Computed values

## CuSrH3 (space group Pm-3m)
PET-OMat-S (machine-learned potential) results
volume: 10.7 Å³ per atom

## Hf3Zr3Al6C10 (space group P-3m1), -3% [0001] uniaxial strain
PET-OMAD-S (machine-learned potential) results
volume: 11.7 Å³ per atom